{"compound": "potassium iron sulfide KFeS3", "space_group": "R-3m", "method": "MS2", "remark": "doubtful: it includes the strain energy of another functional's geometry", "formation energy [eV per atom]": -0.53}
{"compound": "Ca2Pt3InAl4 intermetallic", "space_group": "P-4m2", "method": "rev-vdW-DF2", "remark": "doubtful: it includes the strain energy of another functional's geometry", "formation energy [eV per atom]": -0.82}